Computed values

1. H-transfer step from adsorbed MoO(OH) to the Mo(110) surface, MoO(OH)* → MoO2* + H*: RPBE//rev-vdW-DF2 activation energy from the adsorbed reactant 0.67 eV
2. COOH* dissociation into CO* and OH* on Ir(211): rev-vdW-DF2 (remark: this method missed its lab check) activation energy from the adsorbed reactant 0.43 eV